formula  symmetry  system  theory  remark  -d ln D/d(1/k_BT) at 300 °C, D being the net-transport (not tracer) diffusivity of Rh along b [eV]  lg D of Rh parallel to b at 100 °C, mass-transport diffusivity rather than tracer diffusivity, D in cm² s⁻¹  lg D of Rh parallel to b at 300 °C, mass-transport diffusivity rather than tracer diffusivity, D in cm² s⁻¹  lg D of Rh parallel to b at 400 °C, mass-transport diffusivity rather than tracer diffusivity, D in cm² s⁻¹  pre-exponential factor of the net-transport (non-tracer) diffusion coefficient of Rh along the b axis [cm²/s]  activation volume of the non-tracer, net-transport diffusivity of Rh in the [010] direction [atomic volumes]
RhSi  Pnma  stoichiometric crystal  r²SCAN + transition-state theory with r²SCAN vibrations  this method missed its lab check on diffusion in compounds; a lower path may exist  4.21  -56.4  -36.6  -31.1  2  0.34